First-principles data

## trigonal SrMnIrO6 (space group P312, no. 149), element: Li
r2SCAN+U results
avg. E_bind of interstitial Li: 3.00 eV per atom
average Li insertion potential vs. Li metal: 3.00 V
relative volume change on filling with lithium: 5.3 %
decomposition energy after filling with lithium (negative if stable): 53 meV per atom
average voltage V_ave on Li uptake: 3.00 V

## rhombohedral ZnNiCo3O8 (space group R3m, no. 160), element: Li
r2SCAN+U results
avg. E_bind of interstitial Li: 4.99 eV per atom
average Li insertion potential vs. Li metal: 4.99 V
relative volume change on filling with lithium: 0.6 %
decomposition energy after filling with lithium (negative if stable): 4 meV per atom
average voltage V_ave on Li uptake: 4.99 V

## triclinic CrV2O7 (space group P-1, no. 2), element: Li
r2SCAN results
avg. E_bind of interstitial Li: 3.96 eV per atom
average Li insertion potential vs. Li metal: 3.96 V
relative volume change on filling with lithium: 0.1 %
decomposition energy after filling with lithium (negative if stable): 20 meV per atom
average voltage V_ave on Li uptake: 3.96 V

## tetragonal chromium arsenate (space group I41md, no. 109), element: Li
r2SCAN+U results
avg. E_bind of interstitial Li: 2.12 eV per atom
average Li insertion potential vs. Li metal: 2.12 V
relative volume change on filling with lithium: 49.4 %
moles of Li atoms taken up per mole of host formula units: 2
decomposition energy after filling with lithium (negative if stable): 244 meV per atom

## monoclinic FeCr2O7 (space group C2, no. 5), element: Li
PBE+U results
avg. E_bind of interstitial Li: 3.49 eV per atom
average Li insertion potential vs. Li metal: 3.49 V
relative volume change on filling with lithium: -4.6 %

## CoF4 (space group P-1), element: Li
r2SCAN+U results
avg. E_bind of interstitial Li: 7.20 eV per atom
average Li insertion potential vs. Li metal: 7.20 V
relative volume change on filling with lithium: 5.6 %
decomposition energy after filling with lithium (negative if stable): 24 meV per atom
average voltage V_ave on Li uptake: 7.20 V

## CoF3 (space group C2/c), element: Li
r2SCAN+U results
avg. E_bind of interstitial Li: 4.81 eV per atom
average Li insertion potential vs. Li metal: 4.81 V
relative volume change on filling with lithium: 6.0 %
moles of Li atoms taken up per mole of host formula units: 0.5
decomposition energy after filling with lithium (negative if stable): 40 meV per atom

## monoclinic dichromium pentoxide (space group C2/c, no. 15), element: Li
r2SCAN+U results
avg. E_bind of interstitial Li: 3.91 eV per atom
average Li insertion potential vs. Li metal: 3.91 V
relative volume change on filling with lithium: 1.5 %
moles of Li atoms taken up per mole of host formula units: 0.5
decomposition energy after filling with lithium (negative if stable): 81 meV per atom

## rhombohedral Li4Sn (space group R-3m, no. 166), element: Li
r2SCAN results
avg. E_bind of interstitial Li: -0.06 eV per atom
average Li insertion potential vs. Li metal: -0.06 V
relative volume change on filling with lithium: 44.8 %
moles of Li atoms taken up per mole of host formula units: 2
decomposition energy after filling with lithium (negative if stable): 38 meV per atom

## triclinic copper metavanadate (space group P-1, no. 2), element: Li
r2SCAN results
avg. E_bind of interstitial Li: 3.11 eV per atom
average Li insertion potential vs. Li metal: 3.11 V
relative volume change on filling with lithium: 6.4 %
moles of Li atoms taken up per mole of host formula units: 1
decomposition energy after filling with lithium (negative if stable): 7 meV per atom

## monoclinic LiTi2V2O6 (space group C2, no. 5), element: Li
r2SCAN results
avg. E_bind of interstitial Li: 1.13 eV per atom
average Li insertion potential vs. Li metal: 1.13 V
relative volume change on filling with lithium: 1.9 %
decomposition energy after filling with lithium (negative if stable): 24 meV per atom
strain ε_max after filling with Li: 2.3 %

## orthorhombic ferric arsenate (space group Cmcm, no. 63), element: Li
r2SCAN+U results
avg. E_bind of interstitial Li: 3.25 eV per atom
average Li insertion potential vs. Li metal: 3.25 V
relative volume change on filling with lithium: 9.3 %
moles of Li atoms taken up per mole of host formula units: 1
decomposition energy after filling with lithium (negative if stable): 40 meV per atom

## rhombohedral CaCoF6 (space group R-3, no. 148), element: Li
r2SCAN+U results
avg. E_bind of interstitial Li: 5.88 eV per atom
average Li insertion potential vs. Li metal: 5.88 V
relative volume change on filling with lithium: 10.5 %
moles of Li atoms taken up per mole of host formula units: 1
decomposition energy after filling with lithium (negative if stable): 40 meV per atom

## gamma-manganese dioxide (space group C2/m, no. 12), element: Li
r2SCAN+U results
avg. E_bind of interstitial Li: 3.39 eV per atom
average Li insertion potential vs. Li metal: 3.39 V
relative volume change on filling with lithium: 10.6 %
moles of Li atoms taken up per mole of host formula units: 0.33
decomposition energy after filling with lithium (negative if stable): 12 meV per atom

## monoclinic nickel dichromate (space group C2, no. 5), element: Li
r2SCAN+U results
avg. E_bind of interstitial Li: 3.42 eV per atom
average Li insertion potential vs. Li metal: 3.42 V
relative volume change on filling with lithium: -2.3 %
moles of Li atoms taken up per mole of host formula units: 1
decomposition energy after filling with lithium (negative if stable): 88 meV per atom

## Na2Ti3O6 (space group C2/m), element: Li
r2SCAN results
avg. E_bind of interstitial Li: 1.06 eV per atom
average Li insertion potential vs. Li metal: 1.06 V
relative volume change on filling with lithium: -2.6 %
moles of Li atoms taken up per mole of host formula units: 1
decomposition energy after filling with lithium (negative if stable): 15 meV per atom